Simulation summary

With r2SCAN+rVV10, we obtain for monoclinic ReCs₂O₂S₂ [#15] a separation of the two highest valence bands in the VBM spin channel of 0.00 eV.
With r2SCAN meta-GGA, we obtain for Zr3Ga2 [P4/mbm] an ε″ (interband, 3 eV) of 12 and an ε″ (interband, 5 eV) of 9.7.
With r2SCAN meta-GGA, we obtain for hexagonal In₃Pt₂RhMg₃ [#189] a number of electrons in occupied 5p states per In atom of 2.5 and a DOS-weighted average of E − EF over occupied In 5p states of -3.26 eV.
With r2SCAN meta-GGA, we obtain for monoclinic IrHg₂K₂O₆ [#12] an electron effective mass perpendicular to the ab plane of 7.8 m₀, an electron mass parallel to the b-axis of 14 m₀ and a conduction-band effective mass along a of 33 m₀.
With HSE06 hybrid DFT, we obtain for orthorhombic Y₃Ba₂Si₂O₈F₅ [#32] a computed energy gap of 6.70 eV.
Calculations on monoclinic Ba₃Si₄P₆ [#11] with r2SCAN meta-GGA yield a conduction-band density-of-states effective mass of 0.70 m₀, a NC (300 K) of 1.5e+19 cm⁻³, a spacing of the two lowest CBs of 0.39 eV, a hole effective mass of 0.58 m₀, a hole DOS mass mdh of 0.54 m₀ and a Nv at 300 K of 1e+19 cm⁻³.
With r2SCAN+rVV10, we obtain for Pb2PaBr8 [C2/m] a distance between the nearest lead and bromine atoms of 2.71 angstrom and a distance between the nearest protactinium and bromine atoms of 2.80 angstrom.
Calculations on orthorhombic PdCs₂Sb₂ [#63] with r2SCAN+rVV10 yield an E(VB) − E(VB−1) of 0.00 eV.
With r2SCAN+rVV10 shifted to the HSE06 gap, we obtain for monoclinic GeCl₄ [#14] a photon energy at which the direct absorption coefficient reaches 1 μm⁻¹ of 5.77 eV, a computed energy difference ΔE (absorption onset minus band gap) of 0.15 eV, a photon energy at which the direct absorption coefficient reaches 10 μm⁻¹ of 5.89 eV, a coefficient of direct absorption for 589 nm light of 0.00 per μm and a limiting efficiency of a 0.5-micrometre-thick solar cell based on the direct absorption spectrum of 0.0 %.
With r2SCAN+rVV10, we obtain for KNdCdCl6 [P-31c] a formation energy from the elements of -2.17 eV atom⁻¹.
With r2SCAN meta-GGA, we obtain for cubic Os₄NdP₁₂ [#204] an elastic stiffness C11 of 347 GPa, an elastic stiffness C12 of 108 GPa and an elastic stiffness C44 of 121 GPa.
With r2SCAN meta-GGA, we obtain for cubic Nb₃Ti [#225] an ε″ (interband, 0.5 eV) of 79, an ε″ (interband, 0.75 eV) of 32, an ε″ (interband, 1 eV) of 21, an ε″ (interband, 1.25 eV) of 21, an ε″ (interband, 1.5 eV) of 18 and an ε″ (interband, 2 eV) of 16.
With r2SCAN meta-GGA, we obtain for orthorhombic Mn₂Dy [#63] an elastic stiffness C44 of 36.9 GPa, an elastic stiffness C55 of 42.6 GPa and an elastic stiffness C66 of 38.5 GPa.
Calculations on orthorhombic GdTeO₃Br [#62] with r2SCAN shifted to the HSE06 gap yield a refractive index na at 589 nm of 1.90, a refractive index along the b axis at 589 nm of 1.98 and a refractive index for 589 nm light polarised parallel to the c-axis of 2.02.
With r2SCAN+rVV10, we obtain for monoclinic BiRbCs₂Cl₆ [#14] a hole effective mass mh* normal to the (001) plane of 3.4 m₀, a hole eff. mass (b direction) of 3.7 m₀ and a hole effective mass along the a axis of 4.6 m₀.
Calculations on triclinic Fe₇Ca₃Si₆O₂₄ [#1] with r2SCAN+U yield an electron mass 12° off the ab-plane normal of 14 m₀ and an electron effective mass me* at 12° to [110] of 18 m₀.
With r2SCAN+rVV10, we obtain for triclinic C₁₃H₁₇NO₂S [#2] an E_hull of 155 meV atom⁻¹, an atomisation energy per atom of 4.70 eV atom⁻¹ and a D_calc of 1.37 g/cm3.
With r2SCAN meta-GGA, we obtain for tetragonal NiCu₂Ge [#139] a CIELAB lightness of 82, a CIELAB red-green coordinate a* of 0.00, a b* of 5 and a C* value in CIELAB color space of 5.
Calculations on hexagonal AuNiMn₄N₂ [#187] with r2SCAN meta-GGA yield a free-carrier plasma frequency of 3.03 eV, an RMS Fermi velocity of 3.48 ×10⁵ m/s, a ρ·λ of 20.7 ×10⁻¹⁶ Ω m², an ωp,min of 1.88 eV, a plasma frequency along the direction where it is highest of 3.46 eV and a resistivity × MFP along the best axis of 16.4 ×10⁻¹⁶ Ω m².
Calculations on orthorhombic CsAsH₂ [#59] with r2SCAN+rVV10 yield a distance between the nearest arsenic and hydrogen atoms of 1.53 angstrom and a distance between the nearest cesium and hydrogen atoms of 3.11 angstrom.
With r2SCAN meta-GGA, we obtain for trigonal In₃Pd₄Zr₂ [#164] a formation energy from the elements of -0.62 eV atom⁻¹.
Calculations on monoclinic Mn₃O₆H [#8] with r2SCAN+U yield an E_hull of 17 meV atom⁻¹ and a D_calc of 4.69 g/cm3.
Calculations on Sr5Ge2Te2 [Cmce] with r2SCAN+rVV10 yield an avg. Bader charge (Sr) of 1.36 e, an avg. Bader charge (Ge) of -1.88 e and an avg. Bader charge (Te) of -1.53 e.
Calculations on monoclinic URb₅Te₅ [#12] with r2SCAN+rVV10 yield an electron effective mass of 2.40 m₀.